DFT results

[r2SCAN+rVV10] MgCl2(10-14) facet, ligand transfer Cl* + Si(CH3)3(NMe2) → NMe2* + SiCl(CH3)3, which hands NMe2 to a top Mg atom (originally bonded to 5 Cl), 1.56 nm² supercell: Bader charge of the reacting Cl atom at the transition state = -0.84 e, Bader charge of the reacting Si atom at the transition state = 2.86 e, Bader charge of the reacting N atom at the transition state = -1.29 e
[r²SCAN] amorphous form of InGaZnO4, O atom (bonded to 1 In and 2 Ga; 2.75 Å from the defect) at an O vacancy with one H 2.2 Å away (charge -1; as H on metal; the missing O was bonded to 1 In, 1 Ga and 1 Zn; the metals nearest to the vacant site are In at 1.6 Å, Ga at 1.7 Å, Zn at 2.5 Å, Zn at 2.7 Å and Ga at 3.7 Å) (remark: such values missed their lab check; a learned potential made the glass; metals trap two of the electrons, and in HSE06 such forms are almost never as stable as charge +1): ¹⁷O NMR quadrupolar coupling parameter C_Q = 4.87 MHz, EFG asymmetry parameter η = 0.56
[PBEsol] grain-boundary diffusion of P along the (10-11)[1-210] symmetric tilt boundary of hcp Ru (remark: the same calculation in r2SCAN missed its lab check): segregation energy from the energetically most favorable site in bulk ruthenium (negative if exothermic) = -1.14 eV
[r²SCAN] amorphous indium gallium zinc oxide with an atomic ratio of In:Ga:Zn = 3:1:1, O atom (of a hydroxyl; neighbours In at 2.12 Å (which has 6 O), In at 2.28 Å (5 O); H at 0.984 Å; 0.98 Å from the defect) at interstitial H (charge -1; as a hydroxyl; nearest metals Ga at 2.4 Å, In at 2.5 Å, In at 2.6 Å, Ga at 2.9 Å and In at 3.1 Å) (remark: not checked against measurements; a learned potential made the glass; it may ionize in a larger cell; metals trap two of the electrons, and in HSE06 such forms are almost never as stable as charge +1; includes a lasting rearrangement of the glass; without the cell's charged background, about 0.2 eV higher per unit of positive charge; with the core hole its sign may differ): initial-state O 1s core-level shift (CLS) from the mean O binding energy in the defect-free film = -0.17 eV, defect-induced initial-state shift in the O 1s binding energy of the same atom = -0.20 eV
[DD-r2SCAN] rutile TiO2 (space group P42/mnm, #136), Ti-site Cu, N↑ − N↓ equivalent to 3 μB at q = 0 and 2 μB at q = -1 (remark: the same atoms are lower as another defect; depends on the cell's size; from an extrapolated curve; such barriers missed their lab check, and real ones can be far lower): classical e⁻ capture barrier (CCD curve crossing, q_initial = 0) = 1.20 eV, non-radiative electron-capture barrier by Marcus theory, starting from charge state 0 = 0.72 eV
[r²SCAN] interstitial F at the (112)[1-10] symmetric tilt grain boundary in C11b MoSi2, one solute atom per 0.82 nm² (remark: not checked against measurements; on the faces it's nearly two separate defects): ΔW_sep per solute atom (Rice-Wang), as-cleaved solute site, negative for embrittlement = -2.91 eV, work of separation with solute minus that without, per area (solute not moved to another surface site after cleavage) = -0.57 J/m², energy to move an interstitial solute from bulk MoSi2 to the free surface, solute as found on cleavage (negative if bound) = -5.99 eV
[harmonic transition-state theory on r2SCAN+rVV10//rev-vdW-DF2] reaction Cu(P(CH3)3)(Cp)* + O* → Cu(cyclo[CCHCHCHCH])(P(CH3)3)* + OH* on Cu(111) (remark: the same calculation in rev-vdW-DF2 missed its lab check on barriers): log10 k_fwd (s⁻¹ per site, unit coverages) at 200 °C = 4.9, log10 k_fwd (s⁻¹ per site, unit coverages) at 300 °C = 6.3, log10 k_fwd (s⁻¹ per site, unit coverages) at 400 °C = 7.2
[r2SCAN molecular dynamics] initially bare Si(100), with buckled dimers (p(2×2)), after adding 10.2 Cl per nm², one impact of a neutral 50 eV Ar atom, incident along the normal, aimed at a point 0.1 Å from the highest atom, which is Cl, on a line that passes 0.10 Å from Cl 1.0 Å above the top and 1.68 Å from Si at the top, slab at 0 K, depths below the host's highest atom, negative above it (remark: one trajectory, not a mean): net potential-energy increase ΔEp after 0.8 fs = 0.00 eV, net potential-energy increase ΔEp after 5 fs = 0.12 eV, net potential-energy increase ΔEp after 9.2 fs = 1.35 eV, net potential-energy increase ΔEp after 13.6 fs = 8.83 eV, net potential-energy increase ΔEp after 18.9 fs = 24.76 eV, net potential-energy increase ΔEp after 20.3 fs = 22.85 eV
[RPBE on rescaled PBEsol geometries] Co(112) slab (space group Fm-3m, #225), non-reconstructed, misoriented from the (111) plane (remark: not checked against measurements): work function = 4.35 eV; vs experiment: Co (fcc, Fm-3m): work function 5 eV
[HSE06] Si dangling bond (backed by two Si and one O) with added H near the interface of Al-doped HfO2/SiO2 on Si(001), at a depth of 0.5 Å in Si, measured from interface 4 between its lower (001) face and SiO2 (remark: one site in one model; a lower structure may be missing; this method missed its lab check): detachment energy of hydrogen as a free atom, with the charge state staying at 0 = 3.65 eV, binding energy relative to an isolated H atom with the Fermi level at the Si valence band maximum (positive = bound) = 3.37 eV, binding energy Eb with respect to a free H atom (EF at Si mid-gap, Eb > 0 if bound) = 3.65 eV, dissociation energy to release a free H atom with the Fermi level at the CBM of Si (positive if bound) = 3.65 eV
[r2SCAN with HSE06 band edges] ordered Hf0.5Zr0.5O2 (space group Cmmm, #65), Zr-site Pd (remark: a charge may not be stable; such peaks were too low in GaN): free-to-bound emission peak (radiative electron capture, initial q = -1) = 1.46 eV
[TASK] interstitial C near the interface of nitrided SiO2 on 4H-SiC(11-20), 2.3 Å into the 4H-SiC from interface 2, bonded to 1 C + 1 N + 1 Si at charge +2, bonded to 4 Si at charge -1 (remark: one site in one model; the defect moves or rebonds away from this site; the same calculation in HSE06 missed its lab check): ε(+1/0) − E_VBM, 4H-SiC = 0.89 eV